Ra2LaBiO6 (space group C2/m) by HSE06 => magnetic moment per atom 0.00 μB per atom
YCdGa (space group P6_3mc) by r2SCAN => shear modulus 52.5 GPa, elastic modulus 127 GPa
cubic Laves phase LaAl2 (space group Fd-3m) by PBE => ρ_calc 4.73 g/cm³, formation energy ΔEcp relative to the most competing phases -61 meV/atom, cohesive energy per atom 4.19 eV per atom, density of states at the Fermi level 0.69 per eV per atom; vs observed: density = 4.74 g/cm³ (X-ray density)
CsICl2 (space group Pa-3) by r2SCAN => magnetic moment per atom 0.00 μB per atom
PaHfSe4 (space group P2/m) by r2SCAN => ρ_calc 6.85 g/cm³, formation energy ΔEcp relative to the most competing phases 58 meV/atom, cohesive energy per atom 5.35 eV per atom, density of states at the Fermi level 0.42 per eV per atom
MgBe2As2 (space group P-3m1) by HSE06 => calculated Eg 0.96 eV
BaTeS2 (space group P-42_1m) by PBE => calculated Eg 1.25 eV
KZnGe (space group P6_3/mmc) by r2SCAN => highest magnetic moment on any atom 0.10 μ_B, μ0M 0.05 T, abs(P(EF)) 40 %, magnetic energy difference ΔE = E_other − EFM (lowest-energy other order) 16.8 meV per magnetic atom
IrCuBe2 (space group Fm-3m) by r2SCAN => shear modulus 79 GPa, elastic modulus 211 GPa
Sr2CoWO6 (space group C2/m) by r²SCAN+U => donor d-state share of the VB top or acceptor d-state share of the CB bottom (whichever is smaller) 43 %
chalcopyrite MgSiAs2 (space group I-42d) by PBEsol, at 300 K with vibrations => PBEsol volume at 300 K including vibrational effects 23.43 Å³ per atom
ReFeAl2 (space group P4/nmm) by r2SCAN => bulk modulus K 171 GPa
ReCo2Be20 (space group Fd-3m) by r2SCAN => V/N 8.6 Å³ per atom
Sc2Bi (space group I4/mmm) by r2SCAN => formation energy -0.48 eV per atom
NaCl-type TmS by PBE => bulk modulus K 104 GPa
Tc2FeSi (space group Fm-3m) by r2SCAN => ρ_calc 9.05 g/cm³, formation energy ΔEcp relative to the most competing phases -5 meV/atom, cohesive energy per atom 5.79 eV per atom, density of states at the Fermi level 0.63 per eV per atom
CaAuF7 (space group Imma) by r2SCAN => energy cost of F2 loss 1.02 eV per molecule, first-step weight loss due to F2 release 10.3 %
RbHgCl3 (space group R-3c) by r2SCAN => magnetic moment per atom 0.00 μB per atom
KSbF6 (space group Fm-3m) by r2SCAN => ρ_calc 2.46 g/cm³, formation energy ΔEcp relative to the most competing phases 19 meV/atom, cohesive energy per atom 3.84 eV per atom; vs observed: KSbF6 (cubic, Ia-3): density = 3.457 g/cm³
fluorite-type BaF2 by an optimally tuned hybrid (PBE-based, with a spin-orbit correction) => calculated direct–fundamental bandgap difference (optimally tuned hybrid functional) 0.09 eV
NbVCo2Sb2 (space group I-42d) by PBE => V/N 17.3 Å³ per atom
Li5Ca2Zr3N7 (space group R3m) by r2SCAN => ρ_calc 4.10 g/cm³, formation energy ΔEcp relative to the most competing phases 67 meV/atom, cohesive energy per atom 4.94 eV per atom
LiLa2Rh2 (space group P4/mbm) by r²SCAN+rVV10 => calculated Eg 0.00 eV
Li2Fe4O7 (space group C2), transition: Néel by r²SCAN+U fit to orders => Curie–Weiss temperature ΘCW from exchange parameters fitted to magnetic orderings -1461 K